First-principles data

Yb₂Cu₃Zn₈Al₆ (#166)
functional: r²SCAN
crystallographic density Dx: 6.91 g/cm^3
energy of cohesion: 2.88 eV per atom
DOS at the Fermi level: 0.278 per eV per atom

BeTa2O6 (P42/mnm)
functional: r²SCAN
crystallographic density Dx: 8.30 g/cm^3
E_hull (compound itself excluded from the hull): 181 meV per atom
energy of cohesion: 6.97 eV per atom

CdZnGeSiAs₄ (#82)
functional: HSE06
calculated direct band gap: 1.06 eV

delafossite AgAlO2 (R-3m), carriers: holes
functional: a thermal average over PBEsol's bands (fitted to HSE06's)
valence-band conductivity effective mass based on HSE06 bands: 1.284 mₑ